First-principles data

- rhombohedral Al2 S3 [R-3, no. 148]: PET-MAD-S 1.6+D3(BJ) (machine-learned potential) mean lattice thermal conductivity at 300 K 7.538 W/(m K), lattice thermal conductivity across the c axis at 300 K 8.314 W/(m K), lattice thermal conductivity along the c axis at 300 K 5.988 W/(m K), mean lattice thermal conductivity at 300 K with a single isotope of each element 7.562 W/(m K)
- anatase HfO2 [I41/amd], at 3 GPa: r²SCAN (remark: doubtful: two programs disagree under PBEsol) mean lattice thermal conductivity at 300 K 17.60 W/(m K), lattice thermal conductivity across the c axis at 300 K 21.93 W/(m K), lattice thermal conductivity along the c axis at 300 K 8.952 W/(m K), mean lattice thermal conductivity at 300 K with a single isotope of each element 17.67 W/(m K) [observed: HfO2 (monoclinic, P21/c) at ambient pressure: thermal conductivity = 1.14 W/(m K); HfO2 (phase not stated) at ambient pressure: thermal conductivity = 1.73 W/(m K) (ceramic, density 9.0 g/cm3), thermal conductivity = 1.67 W/(m K) (311 K)]
- LaYV2O8 [I-4m2]: PBEsol mean lattice thermal conductivity at 300 K 5.648 W/(m K), lattice thermal conductivity across the c axis at 300 K 5.154 W/(m K), lattice thermal conductivity along the c axis at 300 K 6.638 W/(m K), mean lattice thermal conductivity at 300 K with a single isotope of each element 5.652 W/(m K), mean electronic relative permittivity 4.308, long-wavelength refractive index (mean over directions) 2.075
- AlTe [R-3m]: rev-vdW-DF2 (remark: doubtful: two programs disagree under rev-vdW-DF2) mean lattice thermal conductivity at 300 K 10.41 W/(m K), lattice thermal conductivity across the c axis at 300 K 14.84 W/(m K), mean lattice thermal conductivity at 300 K with a single isotope of each element 11.17 W/(m K)